Calculated properties

PBEsol+DMFT gives Gd₂Ir₃Rh₃C₂ (R3̄m) (1 + 1 superlattice) (remark: doubtful: differences from other cells or methods may come from unequal k-meshes, smearings or other settings) a m*/m_band of 1.058.
PBEsol+DMFT predicts that B2 Mo₀.₅W₀.₅ (1 + 1 superlattice) (remark: doubtful: the result may have an error that comes from the set-up or the analysis) has a m*/m_band of 1.057.